First-principles data

* Ba3O [Cmme], (110) surface, 12.0 Å film: TM WF 2.2 eV
* Rh3Sn (111) surface [No. 221], t_film = 4.5 Å: SCAN+rVV10 WF 4.7 eV
* Ta2NbWC4 (11-20) surface [No. 160], t_film = 6.2 Å: hybrid DFT (HSE06) WF 4.2 eV
* LaYInGa (110) surface [No. 216], t_film = 10.5 Å: hybrid DFT (HSE06) WF 3.2 eV
* V4N3, (100)-oriented slab, thickness of about 8 Å, with substitution of the outermost V by Nb: BEEF-vdW WF 4.1 eV
* Sc2RhGa3 (10-10) surface [No. 194], t_film = 13.6 Å: hybrid DFT (HSE06) WF 3.5 eV
* TaNb2VC2 (11-20) surface [No. 156], t_film = 7.7 Å: r²SCAN+SOC WF 3.4 eV
* ZnSn2Bi (11-20) surface [No. 160], t_film = 4.4 Å: TASK (remark: doubtful) WF 4.0 eV